Computed values

DFT (r2SCAN) run on Pb2TmSbO6 in R-3 finished: frequency of the most intense IR-active phonon = 307 cm⁻¹, IR intensity of the most intense mode = 2113 km/mol, sum of infrared (IR) band intensities = 9386 km/mol, highest infrared-active longitudinal optical mode frequency = 683 cm⁻¹
DFT (r2SCAN) run on tetragonal Be2Dy2GeO7 in P-421m, #113 (remark: without LO-TO splitting) finished: highest-frequency Γ mode without LO–TO splitting = 986 cm⁻¹